Computed values

The Vac_{Te}^{×} defect (site 2 of 3) in monoclinic InTe (indium monotelluride) (#12) (36-atom cell, In-rich) was studied in HSE06+D3(BJ) (remark: doubtful: it includes the strain energy of another functional's geometry), where its formation energy equals 1.83 eV.
Within GAM, the He_{i}^{×} defect in tetragonal Ba2CuZn3Sn4 (#115) (30-atom cell, from the pure elements) (remark: doubtful: it includes the strain energy of another functional's geometry) is found to have a formation energy of 1.33 eV.
Nb substituting for Zr in ZrMoAl6 (P4/mmm) (1 in 4) was studied in HSE, where its substitution energy equals 0.07 eV.
The Ir_{Al} defect in FeSi-type PdAl (1 in 16) was studied in GGA-PBEsol, where its substitution energy equals 2.84 eV.